Computed values

Task: estimate the r²SCAN ΔSCF on r²SCAN+rVV10 geometries result for a C atom (bonded to H and 2 C, and to Ti of the surface; one of 2 alike) of intact adsorbed MgCp2 on bare anatase TiO2(101) (coverage 0.86 per nm²) (remark: its lab check passed, but had no case like this; partly dissociated, with a bond stretched by over 18%).
Answer: C 1s core-level binding energy (CLBE, from the surface's pre-adsorption vacuum level, aligned to one measured peak) 288.64 eV